Mg3ZnSn2O8 (R-3m)
functional: rigid-ion Morse (force field)
modulus of rigidity (Hill average): 49.22 GPa
VRH-averaged elastic modulus E: 133.2 GPa
C11: 249.6 GPa
C12: 113.6 GPa
C13: 87.98 GPa
C33: 276.2 GPa

SrAl2O4 (Pnma)
functional: SevenNet-0 (machine-learned potential)
modulus of rigidity (Hill average): 88.38 GPa
VRH-averaged elastic modulus E: 223.6 GPa
Poisson's ratio ν_H in the Hill approximation: 0.265
longitudinal wave velocity of the polycrystalline aggregate: 7.708 km/s
polycrystalline transverse sound velocity: 4.357 km/s
θ_D from elastic constants: 659.4 K

YRuSi (#187)
functional: PET-OMAD-S (machine-learned potential)
modulus of rigidity (Hill average): 36.51 GPa
VRH-averaged elastic modulus E: 98.84 GPa
C11: 212.2 GPa
C12: 140.3 GPa
C13: 93.18 GPa
C33: 94.97 GPa

MgCu2SiS2Se2 (#42)
functional: PET-OMAD-S (machine-learned potential)
modulus of rigidity (Hill average): 25.82 GPa
VRH-averaged elastic modulus E: 69.19 GPa
Poisson's ratio ν_H in the Hill approximation: 0.340
longitudinal wave velocity of the polycrystalline aggregate: 5.026 km/s
polycrystalline transverse sound velocity: 2.475 km/s
θ_D from elastic constants: 306.0 K

MgCd2HgS4 (P3m1)
functional: PET-MAD-S 1.6+D3(BJ) (machine-learned potential)
modulus of rigidity (Hill average): 14.83 GPa
VRH-averaged elastic modulus E: 41.14 GPa
C11: 81.46 GPa
C12: 53.46 GPa
C13: 45.95 GPa
C33: 91.08 GPa

Cu2HgSiSSe3 (Cm)
functional: DFT-PBEsol
modulus of rigidity (Hill average): 26.14 GPa
VRH-averaged elastic modulus E: 69.99 GPa
Poisson's ratio ν_H in the Hill approximation: 0.339
longitudinal wave velocity of the polycrystalline aggregate: 4.182 km/s
polycrystalline transverse sound velocity: 2.066 km/s
θ_D from elastic constants: 249.6 K

BaGeAs2O8 (C2/m)
functional: DFT-PBEsol
modulus of rigidity (Hill average): 41.97 GPa
VRH-averaged elastic modulus E: 103.5 GPa
Poisson's ratio ν_H in the Hill approximation: 0.233
longitudinal wave velocity of the polycrystalline aggregate: 4.997 km/s
polycrystalline transverse sound velocity: 2.948 km/s

Zr2Ta2Cu (#139)
functional: PET-OMAD-S (machine-learned potential)
modulus of rigidity (Hill average): 40.11 GPa
VRH-averaged elastic modulus E: 109.0 GPa
C11: 173.2 GPa
C12: 113.3 GPa
C13: 110.0 GPa
C33: 148.5 GPa

Pb3GeSi6 (#160)
functional: PET-OMat-S (machine-learned potential)
modulus of rigidity (Hill average): 26.23 GPa
VRH-averaged elastic modulus E: 66.99 GPa
C11: 86.43 GPa
C12: 33.06 GPa
C13: 28.05 GPa
C33: 99.66 GPa

Cd5ZnSe3STe2 (#8)
functional: Stillinger-Weber (force field)
modulus of rigidity (Hill average): 28.74 GPa
VRH-averaged elastic modulus E: 73.21 GPa
frequency of the highest optical mode at Γ in the computed cell: 350.9 1/cm
mixing enthalpy with respect to Cm Cd5ZnSe4Te2 and Cm Cd5ZnS4Te2: 1.437 meV atom⁻¹
Poisson's ratio ν_H in the Hill approximation: 0.274
longitudinal wave velocity of the polycrystalline aggregate: 4.047 km/s

BaCdCu2P2 (#164)
functional: DFT-HSE06
modulus of rigidity (Hill average): 31.89 GPa
VRH-averaged elastic modulus E: 83.91 GPa
C11: 156.1 GPa
C12: 48.35 GPa
C13: 46.00 GPa
C33: 103.6 GPa

ZrMnPt (#129)
functional: PET-OMat-S (machine-learned potential)
remark: not the ground state
modulus of rigidity (Hill average): 44.18 GPa
VRH-averaged elastic modulus E: 116.6 GPa
C11: 140.8 GPa
C12: 107.8 GPa
C13: 77.60 GPa
C33: 161.2 GPa

BeCdSn2As4 (#82)
functional: PET-OMAD-S (machine-learned potential)
modulus of rigidity (Hill average): 27.81 GPa
VRH-averaged elastic modulus E: 71.94 GPa
C11: 81.45 GPa
C12: 46.12 GPa
C13: 45.36 GPa
C33: 85.16 GPa

CdP2 (#98)
functional: PET-OMAD-S (machine-learned potential)
modulus of rigidity (Hill average): 26.88 GPa
VRH-averaged elastic modulus E: 68.61 GPa
C11: 60.61 GPa
C12: 41.03 GPa
C13: 41.23 GPa
C33: 106.3 GPa

MgLaPd2Ga (#119)
functional: MACE-MPA-0 (machine-learned potential)
modulus of rigidity (Hill average): 17.00 GPa
VRH-averaged elastic modulus E: 47.06 GPa
C11: 78.57 GPa
C12: 60.73 GPa
C13: 60.29 GPa
C33: 91.44 GPa

Rb3NbSe3Te (R3m)
functional: MACE-MPA-0 (machine-learned potential)
modulus of rigidity (Hill average): 5.09 GPa
VRH-averaged elastic modulus E: 13.77 GPa
C11: 17.35 GPa
C12: 12.99 GPa
C13: 13.33 GPa
C33: 31.00 GPa